{"formula": "monoclinic ZrO2", "sg": "P21/c", "case": "F on O's site next to Si on Zr's site, charge 0, spin 1/2, on the O site with 4 Zr at a mean 2.21 Å, about C1 symmetry, nucleus: O with 3 Zr at 2.07 to 2.15 Å, 2.85 Å from the atom with the most spin", "xc": "HSE06 hybrid DFT", "remark": "this charge is never the stable one", "net p-electron spin within the atom's projector augmented-wave sphere [electrons]": 0.011}
{"formula": "m-HfO₂", "case": "Rh_Hf, charge +1, spin 1, about C1 symmetry, nucleus: O with 1 Rh at 2.09 Å and 3 Hf at 2.17 to 2.30 Å, 2.09 Å from the atom with the most spin", "xc": "HSE06 hybrid DFT", "net p-electron spin within the atom's projector augmented-wave sphere [electrons]": 0.014}
{"formula": "cubic Y2O3", "sg": "Ia-3", "case": "Ge on Y's site next to interstitial O, charge 0, spin 1/2, on the Y site with 6 O at a mean 2.28 Å, about C1 symmetry, nucleus: O with 4 Y at 2.23 to 2.42 Å and 1 O at 2.53 Å, 2.53 Å from the atom with the most spin", "xc": "HSE06 hybrid DFT", "remark": "this charge is never the stable one", "net p-electron spin within the atom's projector augmented-wave sphere [electrons]": 0.049}
{"formula": "wurtzite ZnO", "sg": "P63mc", "case": "Re on Zn's site, charge +2, spin 3/2, about Cs symmetry, nucleus: O with 3 Zn at 2.03 to 2.07 Å and 1 Re at 2.04 Å, 2.04 Å from the atom with the most spin", "xc": "HSE06 hybrid DFT", "net p-electron spin within the atom's projector augmented-wave sphere [electrons]": 0.059}
{"formula": "α-Al₂O₃", "case": "Cuᵢ–C_O complex, charge 0, spin 1/2, about C1 symmetry, nucleus: O with 4 Al at 1.85 to 2.10 Å and 1 Cu at 2.10 Å, 2.1 Å from the atom with the most spin", "xc": "HSE06 hybrid DFT", "net p-electron spin within the atom's projector augmented-wave sphere [electrons]": 0.026}
{"formula": "alpha-quartz GeO2", "sg": "P3121", "case": "Al on Ge's site next to F on O's site, charge -1, spin 1/2, about C1 symmetry, nucleus: O with 2 Ge at 1.73 to 1.79 Å, 1.79 Å from the atom with the most spin, the higher in isotropic coupling's size of 2 such", "xc": "HSE06 hybrid DFT", "remark": "this charge is never the stable one", "net p-electron spin within the atom's projector augmented-wave sphere [electrons]": 0.108}
{"formula": "periclase (MgO)", "case": "N_O–N_O complex, charge -1, spin 1/2, about D2h symmetry, nucleus: N with 6 Mg at 2.09 to 2.12 Å, part of the defect and with the most spin, mean of 2 alike", "xc": "HSE06 hybrid DFT", "net p-electron spin within the atom's projector augmented-wave sphere [electrons]": 0.303}
{"formula": "ordered Hf₀.₅Zr₀.₅O₂", "sg": "Pc", "case": "Ti_Hf–La_Hf complex, polar orthorhombic phase, Hf and Zr in alternate (001) planes, charge 0, spin 1/2, about C1 symmetry, nucleus: O with 2 Hf at 2.05 to 2.13 Å and 1 Zr at 2.18 Å, 2.68 Å from the atom with the most spin", "xc": "HSE06 hybrid DFT", "remark": "a lower, rearranged state exists", "net p-electron spin within the atom's projector augmented-wave sphere [electrons]": 0.033}
{"formula": "wurtzite GaN", "sg": "P6₃mc", "case": "Fᵢ–In_Ga complex, charge 0, spin 1/2, about C1 symmetry, nucleus: N with 3 Ga at 1.90 to 1.99 Å and 1 F at 2.19 Å, with the most spin", "xc": "HSE06 hybrid DFT", "remark": "this charge is never the stable one", "net p-electron spin within the atom's projector augmented-wave sphere [electrons]": 0.556}
{"formula": "wurtzite AlN", "case": "Nᵢ–Y_Al complex, charge +2, spin 1/2, about C1 symmetry, nucleus: N with 1 N at 1.19 Å, 2 Al at 1.96 to 2.00 Å and 1 Y at 2.42 Å, part of the defect, 1.19 Å from the atom with the most spin", "xc": "HSE06 hybrid DFT", "net p-electron spin within the atom's projector augmented-wave sphere [electrons]": 0.182}
{"formula": "β-Ga2O3", "case": "Ga-site Tc, charge +2, spin 1, on the Ga site with 6 O at a mean 2.00 Å, about C1 symmetry, nucleus: O with 2 Ga at 1.87 to 2.02 Å and 1 Tc at 1.95 Å, 1.95 Å from the atom with the most spin", "xc": "HSE06 hybrid DFT", "net p-electron spin within the atom's projector augmented-wave sphere [electrons]": 0.091}
{"formula": "alpha-quartz SiO₂", "sg": "P3₂21", "case": "Liᵢ–C_O complex, charge 0, spin 1/2, about C1 symmetry, nucleus: O with 2 Si at 1.60 Å, 2.79 Å from the atom with the most spin", "xc": "HSE06 hybrid DFT", "net p-electron spin within the atom's projector augmented-wave sphere [electrons]": 0.013}
{"formula": "rutile SnO2", "sg": "P42/mnm", "case": "Al on Sn's site next to Al on Sn's site, charge 0, spin 1, about C1 symmetry, nucleus: O with 1 Al at 2.11 Å and 2 Sn at 2.23 to 2.26 Å, 2.78 Å from the atom with the most spin", "xc": "HSE06 hybrid DFT", "net p-electron spin within the atom's projector augmented-wave sphere [electrons]": 0.719}
{"formula": "zircon (ZrSiO₄)", "case": "Y_Zr, charge 0, spin 1/2, about C1 symmetry, nucleus: O with 1 Si at 1.60 Å, 1 Zr at 2.16 Å and 1 Y at 2.37 Å, 2.46 Å from the atom with the most spin", "xc": "HSE06 hybrid DFT", "remark": "the defect's images may have set the spin's place", "net p-electron spin within the atom's projector augmented-wave sphere [electrons]": 0.065}
{"formula": "hexagonal La2O3", "sg": "P-3m1", "case": "Y on La's site next to Zr on La's site, charge 0, spin 1/2, about Cs symmetry, nucleus: O with 1 Zr at 2.12 Å, 1 Y at 2.25 Å and 2 La at 2.43 Å, 2.12 Å from the atom with the most spin", "xc": "HSE06 hybrid DFT", "remark": "this charge is never the stable one", "net p-electron spin within the atom's projector augmented-wave sphere [electrons]": 0.018}
{"formula": "diamond (C)", "case": "V_C–Be_C complex, charge -2, spin 1, about C3v symmetry, nucleus: Be with 3 C at 1.73 Å, part of the defect, 2.32 Å from the atom with the most spin", "xc": "HSE06 hybrid DFT", "net p-electron spin within the atom's projector augmented-wave sphere [electrons]": -0.027}